Calculated properties

- tetragonal CaIn2Te4 (space group I-4, no. 82): r²SCAN+rVV10 mass per unit volume 5.10 g/cm³, decomposition energy ΔE_d (compound minus competing phases) 87 meV atom⁻¹, atomisation energy per atom 3.26 eV/atom
- tetragonal BaPd2Pb2 (space group I4/mmm, no. 139): r²SCAN mass per unit volume 9.34 g/cm³, atomisation energy per atom 3.74 eV/atom, density of states at the Fermi energy 0.65 per eV per atom
- rhombohedral Ag2HgF12 (space group R-3, no. 148): GGA-PBE mass per unit volume 4.17 g/cm³, decomposition energy ΔE_d (compound minus competing phases) 11 meV atom⁻¹, atomisation energy per atom 2.12 eV/atom
- tetragonal Li2SiS3 (space group P42/mnm, no. 136): r²SCAN mass per unit volume 1.88 g/cm³, decomposition energy ΔE_d (compound minus competing phases) 12 meV atom⁻¹, atomisation energy per atom 3.98 eV/atom; vs lab value: Li2SiS3 (equilibrium orthorhombic, Cmc21): density 1.97 g/cm³ (calculated from lattice parameters)
- tetragonal La4LuIrPb2 (space group I4/mcm, no. 140): r²SCAN mass per unit volume 9.03 g/cm³, atomisation energy per atom 4.81 eV/atom, density of states at the Fermi energy 0.63 per eV per atom
- EuBe3O4 (space group P-62c): r²SCAN mass per unit volume 5.00 g/cm³, decomposition energy ΔE_d (compound minus competing phases) 25 meV atom⁻¹, atomisation energy per atom 6.08 eV/atom
- monoclinic Cs4CrOsP4 (space group C2/m, no. 12): r²SCAN+rVV10 mass per unit volume 4.68 g/cm³, decomposition energy ΔE_d (compound minus competing phases) 47 meV atom⁻¹, atomisation energy per atom 3.44 eV/atom, density of states at the Fermi energy 0.41 per eV per atom
- monoclinic double perovskite La2MnFeO6: GGA-PBE mass per unit volume 6.72 g/cm³, atomisation energy per atom 6.11 eV/atom, density of states at the Fermi energy 0.33 per eV per atom
- RbKPd (space group F-43m): r²SCAN mass per unit volume 3.08 g/cm³, decomposition energy ΔE_d (compound minus competing phases) 129 meV atom⁻¹, atomisation energy per atom 1.79 eV/atom
- monoclinic CaCo2O4 (space group P21/m, no. 11): r²SCAN+U mass per unit volume 4.93 g/cm³, decomposition energy ΔE_d (compound minus competing phases) -38 meV atom⁻¹
- tetragonal ZrTa8Se (space group P4/nmm, no. 129): GGA-PBE mass per unit volume 13.98 g/cm³, decomposition energy ΔE_d (compound minus competing phases) 59 meV atom⁻¹, atomisation energy per atom 7.60 eV/atom, density of states at the Fermi energy 1.16 per eV per atom
- ZrOTe (space group P4/nmm): r²SCAN mass per unit volume 6.28 g/cm³, decomposition energy ΔE_d (compound minus competing phases) 34 meV atom⁻¹, atomisation energy per atom 5.97 eV/atom
- hexagonal ErRuSn (space group P-62m, no. 189): GGA-PBE mass per unit volume 10.31 g/cm³, decomposition energy ΔE_d (compound minus competing phases) 11 meV atom⁻¹, density of states at the Fermi energy 0.84 per eV per atom
- monoclinic NaCoTi2O6 (space group Cm, no. 8), spin polarization neglected: r²SCAN+U mass per unit volume 3.64 g/cm³
- tetragonal ZrTaAs (space group I4/mmm, no. 139): r²SCAN mass per unit volume 10.44 g/cm³, decomposition energy ΔE_d (compound minus competing phases) 24 meV atom⁻¹, atomisation energy per atom 6.37 eV/atom, density of states at the Fermi energy 0.45 per eV per atom
- tetragonal Sr2CrMoO6 (space group I4/m, no. 87): r²SCAN+U+rVV10 mass per unit volume 5.82 g/cm³, decomposition energy ΔE_d (compound minus competing phases) -9 meV atom⁻¹